Formula, System, Method, Remark, Result
melt-quenched amorphous InGaZnO4 (quench rate 3 K/ps), "O atom (bonded to 1 Ga and 2 Zn; 3.66 Å from the defect) at an O vacancy (charge +2; the missing O was bonded to 1 In, 1 Ga and 2 Zn; nearest metals Ga at 1.9 Å, In at 2.1 Å, Zn at 2.5 Å, Zn at 2.5 Å and In at 3.7 Å)", r²SCAN, such values missed their lab check; a learned potential made the glass, ¹⁷O QCC (C_Q) 5.22 MHz; quadrupolar asymmetry parameter η_Q 0.42
"Si(nPr)(OMe)3 adsorbed on Si(100)-(2×1), with one H on each dimer atom", "molecular adsorption, coverage 0.42 nm⁻²", rev-vdW-DF2//r2SCAN+rVV10, not checked against measurements, "energy of adsorption, negative when adsorption is favorable -0.49 eV"
an N dangling bond (backed by three Ga) near the interface of Si3N4 on the polar faces of GaN, "0.8 Å into the GaN from interface 2, the N face, (000-1), of GaN against Si3N4, total charge +1, reaction: N-H + H on an anion → bare N + H2", HISS, "one path at one site in one model; more than one step, with one saddle converged; a lower spin state wasn't relaxed; not checked against measurements", ΔE‡ (forward) 6.08 eV
amorphous SiO2 with 4.1×10¹⁴ OH/cm², "reaction O-[C2H6ClSi]* + MoCl5 → O-MoCl4* + [C2H6ClSi]Cl at a full inhibitor layer of dichlorodimethylsilane (bound by SiMe2Cl2 + H* → SiC2H6Cl* + HCl; 2.8 per nm²), less one molecule per cell,, cell footprint 1.45 nm²", rev-vdW-DF2//r2SCAN+rVV10, "not checked against measurements; from a constrained structure, not a true saddle; one patch of a glass that a learned potential made; the slab has a lower form; the true top may be higher", apparent activation energy relative to the separated reactants 0.66 eV; activation barrier relative to the adsorbed state 1.24 eV